* α-cristobalite SiO2(101) with 4.9 single silanols per nm², band of the bend of OH bonded to Si (mixed with the Si-O stretch of OH bonded to Si; motion of the slab's own bonds; the higher in wavenumber of 2 such; 4 modes per cell) at the reacting site before the step O-H* + SiPh(OMe)3 → O-SiPh(OMe)2* + MeOH, 1.6 nm² cell: r2SCAN+rVV10 (remark: not checked against measurements) infrared intensity (per cell, field normal to the surface) 140 km/mol